DFT results

Calculations on the gas-phase reaction AuMe3(C2Me2) → AuMe3 + butyne (C2Me2: 2-butyne, butyne: 2-butyne) with ωB97M(2)//PBE0-D3(BJ) (remark: this method missed its lab check) yield a bond dissociation energy at 298 K (as an enthalpy) of 93.6 kJ mol⁻¹. With ωB97X-D3(BJ), we obtain for the gas-phase ligand exchange ReF6 + Si2H6 → ReHF5 + SiH3SiH2F an activation entropy at 298 K and 1 bar relative to the separated reactants on the doublet surface of -159.5 J/(mol K) and a ΔE_ZPE (doublet TS minus separated reactants) of 11.0 kJ mol⁻¹. With r²SCAN+rVV10, we obtain for a tetragonal BaTiO3(001) thin film (space group P4mm) with platinum (001) top and bottom electrodes shorted together (17 cation planes thick, ending in TiO2, fcc Pt strained to fit the film, abrupt single-domain model) (remark: not checked against measurements) a mid-film strain along the film normal, referenced to bulk with identical in-plane lattice constants of -0.7 % and a mean out-of-plane polar cation–anion off-centring in the bulk material of 0.14 Å. With optB88-vdW//rev-vdW-DF2, we obtain for the reaction HI* + O* → OH* + I* on Co(0001) (remark: the same calculation in rev-vdW-DF2 missed its lab check; no saddle, as the path falls straight to the products) a top of the proposed energy profile, referenced to the individually adsorbed reactants of 0.03 eV. Calculations on the point defect F_P in zinc-blende indium monophosphide (relaxed off-site F configuration, +2 charge state) with r2SCAN yield a fluorine–indium separation (2 closest In atoms neighbouring F or its initial position) of 2.27 Å, a fluorine–indium separation (3rd closest In atom neighbouring F or its initial position) of 3.43 Å and an interatomic distance between F and the 4th nearest of the indium atoms neighboring it or its starting position of 3.56 Å. With r²SCAN+rVV10 on rev-vdW-DF2 geometries, we obtain for an ordered monolayer of the carboxylic acid C5H10O2 (R-COOH → RCOO* + ½ H2, R = butyl) on bare (100) surface of TiN (packing density 4.48 molecules/nm², 2 per supercell) (remark: not checked against measurements) a per-molecule reaction energy ΔEr (from the uncoated surface and gaseous reactant, ΔEr < 0 favorable) of -2.82 eV and a work function of the bare surface of 2.79 eV. Calculations on Zr3Te (space group I-4) (r2SCAN-relaxed structure) with LAK yield an average carrier speed at the Fermi level of 1.80 ×10⁵ m/s. Calculations on B2 ZnLu (space group Pm-3m) (r2SCAN-relaxed structure) with r2SCAN yield a ρ₀λ figure of merit in the constant-mean-free-path approximation of 10.9 ×10⁻¹⁶ Ω m². Calculations on the second transition state in the aqueous cleavage of the Zr-O bond of Zr(OH)3-OSi(OH)3 (a cluster model of a silicate of Zr) by HF (3 further explicit waters, etchant at 1 mol/L, a path on which the metal first binds the new group; at this point: 2 H transfers) with B3LYP-D4/C-PCM yield a zirconium–oxygen separation along the bond to the leaving group of 2.251 Å and an imaginary-mode frequency νi (magnitude) of 664 1/cm. Calculations on electron-impact ion-pair formation of Be⁺ and F⁻ from gas-phase BeF with ωB97M-V//ωB97X-D3(BJ) (remark: not checked against measurements; unsure, as CCSD(T) disagrees) yield an Eth (thermochemical, 0 K) of 11.37 eV. With rev-vdW-DF2, we obtain for adsorbed TiI4 on Al-terminated Al3Ti(110) a change in zero-point energy upon adsorption of 0 eV, a q_ads (Bader) of -1.38 e, a change in work function due to adsorption of one adsorbate per 1.4 nm² of 0.21 eV and a highest-frequency harmonic mode of the adsorbate of 197 1/cm. With HSE06 on r²SCAN geometries, we obtain for the twin lamella with a thickness of 3d (d = interplanar spacing) on (111) in CdS (cadmium monosulfide) (space group F-43m) (two-interface total) (remark: not checked against measurements) a fault energy per unit area of -11.4 mJ/m². Calculations on N on O's site in rutile SnO2 (space group P42/mnm) (charge -1, no free-carrier scattering, 1e20 defects/cm³, 300 K, relaxation-time approximation) with PBEsol (partly with r²SCAN force constants) + T-matrix and Boltzmann transport (remark: the same calculation in r2SCAN missed its lab check on dopants that give free carriers; the defect's scattering is probably a little low) yield a frequency below which phonons carry 50% of the heat of 2.9 THz and a MFP below which phonons contribute 50% of the lattice thermal conductivity of 66 nm. With LAK on r²SCAN geometries, we obtain for an In atom (bonded to 5 O; 3.17 Å from the defect) at an O vacancy holding one H (charge +1; as H on metal; the missing O was bonded to 3 In and 1 Ga; nearest metals Ga at 1.7 Å, In at 2.3 Å, In at 2.6 Å, In at 2.7 Å and In at 3.3 Å) in amorphous In-Ga-Zn-O (In:Ga:Zn = 3:1:1) (remark: such values missed their lab check, which had only other elements; a learned potential made the glass) a ¹¹⁵In C_Q of 227 MHz. With r²SCAN+rVV10, we obtain for a 5-layer stack of BN in Ab Ca Ac Ba Ab stacking (atomic planes listed from the bottom, A/B/C for anions and a/b/c for cations) (remark: not checked against measurements) a VBM relative to the vacuum level above (at 0.95 of the way from Γ to K) of -6.095 eV, a layer-projected weight of the valence band maximum (VBM) on layer 1 from the bottom of 0.00 %, a layer-projected weight of the valence band maximum (VBM) on layer 2 from the bottom of 0.00 %, a layer-projected weight of the valence band maximum (VBM) on layer 3 from the bottom of 1 %, a layer-projected weight of the valence band maximum (VBM) on layer 4 from the bottom of 38 % and a layer-projected weight of the valence band maximum (VBM) on layer 5 from the bottom of 62 %. Calculations on V_O in a monoclinic-HfO2(010) stack between Pt(111) electrodes (monoclinic HfO2 region, 6.3 Å away from the last atomic plane of the electrode at interface 2, bonded to 3×Hf, 9.4×10¹³ cm⁻²) with LAK (remark: one site in one model; includes a wider rearrangement of the stack; a lone defect's would differ; includes a false magnetism of the electrode; far spins add noise; not checked against measurements) yield a formation energy at the Fermi energy of the electrode, using the O2 molecule as the chemical potential reference of 4.95 eV, a scavenging energy for moving this site's O to an interstitial site inside the electrode (negative = favourable) of 6.21 eV and a segregation energy of this site's O to the nearer interface (negative = segregation favored) of 2.46 eV. With r²SCAN+rVV10, we obtain for tetrakis(dimethylamido)zirconium adsorbed on amorphous HfO2 with 6.7 OH per nm² (1.19 nm² cell) (remark: one patch of a glass that a learned potential made) a d(N_ads–H_surf), shortest of 1.89 Å and a net QTAIM (Bader) charge of the adsorbed species of 0.08 e. With ωB97M-V//ωB97X-D3(BJ), we obtain for the gas-phase dissociation Ta(NtBu)(NH2)2⁻ → Ta(NtBu)(NH2) + NH2⁻ (remark: not checked against measurements) a dissociation energy D_0 of 4.39 eV. With r²SCAN with HSE06 band edges, we obtain for the point defect Mn_i in 3C-carborundum (best-case growth conditions for incorporation, μ_Mn = -0.39 eV with the elemental standard state as zero) (remark: a lower state may be missing; an unsure finite-size correction; not checked against measurements) an E_f(q = +4, EF = E_VBM) of 3.49 eV and an E_f(q = +3, EF = E_VBM) of 2.73 eV. Calculations on an In atom (bonded to 6 O; 3.90 Å from the defect) at interstitial H (charge -1; as H on metal; nearest metals Zn at 1.6 Å, Zn at 2.0 Å, Ga at 2.5 Å, In at 3.2 Å and In at 3.2 Å) in amorphous In-Ga-Zn-O (In:Ga:Zn = 4:2:3) with LAK on r²SCAN geometries (remark: such values missed their lab check, which had only other elements; a learned potential made the glass; usually not the lowest form at this charge) yield a ¹¹⁵In C_Q of -252 MHz. With LDA, we obtain for orthorhombic Pca2_1 ZrO2 with Y and Ti on 12.5% and 6.25% of the cation sites and compensating V_O on 3.12% of the O sites (zero external stress, one Zr26Y4Ti2O62 SQS supercell, one domain, index 1 for the long axis and 3 for the polar axis, pointing along P relative to fluorite) (remark: not checked against measurements; the polar phase is strongly distorted) a piezoelectric stress constant e33 of -0.53 C/m², a piezoelectric stress constant e31 of 0.18 C/m², a piezoelectric stress constant e32 of -0.47 C/m², a piezoelectric stress constant e15 of 0.13 C/m² and a piezoelectric stress constant e24 of 0.90 C/m². With ωB97M-V/SMD//B3LYP-D4 with no outer waters, we obtain for aqueous C6H4NO2⁻ (singlet; ligand, in any protonation state: picolinate) an IAO charge on the most negative donor atom of -0.77 e. Calculations on one NH3 molecule in hydrogenated amorphous carbon with 36 atomic percent hydrogen (simulated as C96H54) (at the diffusion bottleneck of one model cell, within a ring of 17 carbon atoms, centred 1.54 Å from the nearest atom of the undistorted glass, with a closest contact of 1.67 Å between H and H) with r²SCAN on r²SCAN+rVV10 geometries (remark: not checked against measurements; the glass is a bond-switching model; for the intact gas, which may also react with the glass) yield a permeation activation energy EP (maximum along the most favorable pathway through the glass, measured from the free gas) of 2.08 eV and a diffusion barrier (highest point on the lowest-barrier path through the glass, relative to the lowest-energy site) of 2.19 eV. With r2SCAN, we obtain for the monoclinic P21/c phase of HfO2 with 1.56% uncompensated vacancies on the O sublattice (constrained to polar-phase (001) (ε_biaxial = 0%), own most stable orientation, Hf32O63 per cell) (remark: not checked against measurements) a mean static dielectric constant at fixed strain of 17.7, a static κ normal to the film at fixed strain, long axis out-of-plane, 2-fold axis in-plane of 14.8, a mean high-frequency relative permittivity of 4.72, a lowest principal static dielectric constant at constant strain of 14.5, an intermediate principal clamped static permittivity ε^S of 19.0 and an ε_max^S (static, largest principal value) of 19.7. Calculations on Ta diffusion by exchange with a vacancy in NiAl (nickel monoaluminide) (space group Pm-3m) (on the Al sublattice, in a pair with one Al vacancy) with r2SCAN (remark: this method missed its lab check; an upper bound) yield an activation energy of diffusion at a fixed vacancy concentration of 1.81 eV. Calculations on the third transition state in the aqueous cleavage of the Si-N bond of Si(NH2)2F-NHSiH3 (a cluster model of silicon nitride) by water (helped by acetic acid) (3 further explicit waters, etchant at 1 mol/L, associative path; at this point: H transfer) with ωB97M-V/SMD//B3LYP-D4 yield a Wiberg bond index of the Si–N bond to the leaving group of 0.61, an IAO atomic charge at the Si centre of 1.83 e and a leaving N atom charge (IAO) of -1.06 e. With rev-vdW-DF2, we obtain for a single Ir adatom on bare GaN(10-10) (remark: the same calculation in r2SCAN+rVV10 missed its lab check on barriers; assumes that the spin changes freely along the path) an Ed (hopping, easiest direction) of 0.842 eV and a hopping diffusion barrier E_hop along the next-easiest direction after the easiest of 1.726 eV. Calculations on ZnO (P63mc) with In on 6.25% of the Zn sites (2.6×10²¹ cm⁻³) (periodic array of neutral dopants, at the undoped r2SCAN lattice, no spin-orbit coupling) with HSE06 on r²SCAN geometries (remark: this method missed its lab check) yield a ΔEBM (pristine host, rigid-band model, equal electron density) of 1.999 eV, a m*_opt (undoped host, rigid bands, same electron concentration) of 0.550 mₑ and an unscreened intraband plasma energy ħω_p of the dopant-free host with the Fermi level rigidly shifted to the same electron density of 2.57 eV. With HSE06+D3(BJ)//r²SCAN+rVV10, we obtain for Ag_6 on α-cristobalite SiO2(101) with 4.9 F/nm² (unreacted adsorbed state) (remark: the same calculation in r2SCAN+rVV10 missed its lab check) an energy of the heaped or upright form less the flat-lying form of 0.21 eV. With HSE06, we obtain for Ge on N's site in β-Si3N4 (space group P63/m) (charge -2, spin 1/2, on the N site with 3 Si at a mean 1.74 Å, about Cs symmetry, nucleus: N with 3 Si at 1.67 to 1.83 Å, 1.83 Å from the atom with the most spin, mean of 2 alike) (remark: this charge is never the stable one) an isotropic part of the nitrogen-14 hyperfine tensor of 65.7 MHz, a ¹⁴N anisotropic hyperfine constant b (A∥ = a + 2b) of 3.74 MHz, a quadrupolar coupling constant CQ for nitrogen-14 of -1.79 MHz, an asymmetry of the EFG tensor of 0.40, a net unpaired spin inside the atomic Voronoi polyhedron of 0.101 electrons and a s contribution to the site's PAW-sphere spin magnetisation of 0.021 electrons. Calculations on a C atom (in C8H10O2Ru; bonded to 3 H and C; one of 2 alike) of the adsorbed product of the step Ru(dmbd)(CO)3 → Ru(dmbd)(CO)2* + CO* (dmbd = 2,3-dimethylbutadiene) on bare Pt(111) (coverage 0.94 per nm²) with RPBE ΔSCF on r²SCAN+rVV10 geometries (remark: not checked against measurements; the program warned about the relaxation's electronic state; the product may have lower forms) yield a core-level C 1s binding-energy shift (relative to C bonded to 3 H and C in gaseous Ru(dmbd)(CO)3, after adding the adsorbate-free surface's work function) of -1.15 eV. Calculations on gaseous RuOI2 (name: diiodooxoruthenium) with PBE0-D3(BJ)//ωB97X-D3(BJ) (remark: a ground state's spin is unsure) yield a S–T gap E_triplet − E_singlet (without ZPVE) of 0.07 eV.